First-principles data

formula & symmetry & functional & result \\
\hline
Co$_{7}$ScLa$_{12}$ & R$\bar{3}$ & DFT (r2SCAN) & heat of formation 0.03 eV per atom \\
Au$_{3}$Ag$_{2}$Ba$_{2}$ & Cmcm & DFT (r2SCAN) & interband imaginary permittivity ε″ at 0.5 eV 45; interband imaginary permittivity ε″ at 0.75 eV 34; interband imaginary permittivity ε″ at 1 eV 26; interband imaginary permittivity ε″ at 1.25 eV 29; interband imaginary permittivity ε″ at 1.5 eV 21; interband imaginary permittivity ε″ at 2 eV 13 \\
Al$_{6}$MnTi & P4/mmm & DFT (r2SCAN) & interband imaginary permittivity ε″ at 0.5 eV 41; interband imaginary permittivity ε″ at 0.75 eV 31; interband imaginary permittivity ε″ at 1 eV 30; interband imaginary permittivity ε″ at 1.25 eV 31; interband imaginary permittivity ε″ at 1.5 eV 29; interband imaginary permittivity ε″ at 2 eV 32 \\
Zn$_{2}$AgMgCa & Imm2 & DFT (r2SCAN) & N(E$_{F}$) 0.50 per eV per atom \\
InGa2Sn & Pmmn & DFT (r2SCAN) & Re ε$_{r}$ at 633 nm wavelength -40; imaginary part of the dielectric function at 633 nm 22 \\
Au$_{5}$Ca$_{2}$Si$_{2}$ & P4/mmm & DFT (r2SCAN) & volume per atom 19.4 Å³/atom \\
CuYSrSe$_{3}$ & Cmcm & DFT (r2SCAN) & splitting of the top two valence bands 0.00 eV \\
Tc$_{2}$SnF$_{8}$ & C2/m & r2SCAN+rVV10 & NN Tc–F separation 1.92 Å; NN Sn–F separation 2.44 Å \\
V$_{10}$Mg$_{9}$O$_{24}$ & P$\bar{1}$ & r2SCAN+U & heat of formation -2.68 eV per atom \\
TiMgTeO$_{6}$ & P$\bar{3}$1c & DFT (r2SCAN) & energy above hull (E$_{hull}$) 54 meV per atom; cohesive energy per atom 5.11 eV per atom; density ρ 4.88 g/cc; energy of formation including the spin-orbit interaction -2.247 eV per atom \\
PdUAs$_{2}$ & P4/nmm & hybrid DFT (HSE06) & theoretical energy band gap 0.00 eV \\
MnAgNaBr$_{4}$ & Imma & r2SCAN+U+rVV10 & avg. Bader vol. (Na) 9.2 Å³; avg. Bader vol. (Ag) 20.1 Å³; avg. Bader vol. (Mn) 15.4 Å³; avg. Bader vol. (Br) 37.3 Å³ \\
ZnNbTa$_{2}$ & P4/mmm & DFT (r2SCAN) & per-atom electron population of the occupied Ta(5d) states 4.1; tantalum 5d band centre (filled states only, Fermi level at zero) -1.91 eV; per-atom electron population of the occupied Nb(4d) states 4.5; niobium 4d band centre (filled states only, Fermi level at zero) -1.89 eV; per-atom electron population of the occupied Zn(3d) states 9.9; zinc 3d band centre (filled states only, Fermi level at zero) -7.24 eV \\
Y2Ir3CuP4 & P-4m2 & DFT (r2SCAN) & average interband dielectric loss factor ε″ over the 800–2500 nm band 28 \\
TiTl$_{2}$I$_{5}$Br & I4mm & r2SCAN+rVV10 & avg. Bader vol. (Tl) 33.9 Å³; avg. Bader vol. (Ti) 10.0 Å³; avg. Bader vol. (I) 42.8 Å³; avg. Bader vol. (Br) 35.7 Å³ \\
CdCu$_{2}$Cs$_{2}$Br$_{6}$ & C2/m & r2SCAN+rVV10 & avg. Bader vol. (Cs) 39.0 Å³; avg. Bader vol. (Cu) 15.4 Å³; avg. Bader vol. (Cd) 17.1 Å³; avg. Bader vol. (Br) 36.3 Å³ \\